Simulation summary

O(2×1)/Mo(110) with threefold-hollow adsorption at θ_O = 0.5, C atom (in C8H21N2Si; bonded to 3 H and C; one of 6 alike) of reacted SiH2(NHtBu)2 (split into C8H21N2Si (on O) and H (on Mo)), θ = 0.55 nm⁻²
functional: PBEsol ΔSCF on r²SCAN+rVV10 geometries
remark: its lab check passed, but had no case like this; other products may be lower
C 1s core-level binding energy relative to EF (calibrated against one experimental peak): 284.60 eV

the aqueous cleavage of the Si-H bond of Si(SiH3)3-H (a cluster model of silicon) by HF, no further explicit waters, etchant at 1 mol/L, direct path with no adduct
functional: ωB97M-V/SMD//B3LYP-D4
remark: this method missed its lab check
G_rel of the reactant complex (RC) at 25 °C, with the infinitely separated reactants set to zero: 16.3 kJ/mol
ΔG(separated reactants → TS) at 25 °C for Si–H rupture accompanied by Si–F formation and H transfer: 175.8 kJ/mol
ΔGPC relative to isolated reactants (T = 25 °C): -55.2 kJ/mol

ZrSi2 (Cmcm), free-standing 0.42 nm diameter [100] nanowire, 3 atoms per repeat, as ZrSi2, in a competing spin state with moments of up to 0.43 μB that sum to 0.45 μB
functional: PBEsol on rescaled r²SCAN geometries
energy per 3-atom cell relative to the spin state with moments of up to 0.7 μB summing to 0.71 μB: 0.011 eV

gas-phase dissociative ionization e⁻ + GeH3(hmds) → GeH2(hmds)⁺ + H + 2 e⁻, hmds: bis(trimethylsilyl)amido
functional: PBE0-D3(BJ)//ωB97X-D3(BJ)
remark: not checked against measurements
Eth (thermochemical, 0 K): 9.56 eV

otherwise clean GaSb(110), reaction SH* → S* + H* (decomposition of an adsorbed fragment; the group's H moves to a surface Sb atom that is three or more bonds from its site, and its S atom bonds to a surface Sb atom that is bonded to its site) at two bonded surface atoms (Ga-SH and Sb-H), 1.58 nm² cell
functional: transition-state theory on r²SCAN+rVV10
remark: this method missed its lab check on barriers
log10 of the rate coefficient for crossing the barrier, in s⁻¹, at 400 °C: -1.2
log10 of the rate coefficient for crossing the barrier, in s⁻¹, at 550 °C: 1.2
log10 of the rate coefficient for crossing the barrier, in s⁻¹, at 700 °C: 3.0

aminated monoclinic HfO2(001), with 3.8 bridging NH2 and 3.8 bridging OH per nm², then modified (added HF: 0.9 per nm²), recoil ejection of Hf(NH3) from the surface, simulated at 0 K in a 1.06 nm² cell, one trajectory: Hf(NH3) (5 Hf-O and 1 Hf-F bonds to the surface, Hf 2.72 Å below the highest atom) kicked as a whole along the outward normal with 19.27 eV
functional: r²SCAN molecular dynamics
remark: may be off, as the trajectory didn't conserve energy well
net potential-energy increase ΔEp after 11.8 fs: 1.62 eV
net potential-energy increase ΔEp after 25.3 fs: 3.66 eV
net potential-energy increase ΔEp after 38.8 fs: 5.63 eV
net potential-energy increase ΔEp after 55.3 fs: 7.78 eV
net potential-energy increase ΔEp after 74.8 fs: 9.73 eV
net potential-energy increase ΔEp after 98.8 fs: 10.93 eV

wurtzite AlN (P63mc), Ge on Al's site next to a vacancy of Al, charge +1, spin 3/2, about Cs symmetry
functional: DFT-HSE06
total net spin on aluminum atoms: 0.02 electrons
total net spin on germanium atoms: 0.00 electrons
total net spin on nitrogen atoms: 2.98 electrons

surface-bound CH3N(CH3)CH2CH2N on aluminum-terminated Ni2Al3(10-11)
functional: optB88-vdW//rev-vdW-DF2
remark: the same calculation in rev-vdW-DF2 missed its lab check
ΔE_form with CH4, NH3 and H2 gases as the energy reference: 1.57 eV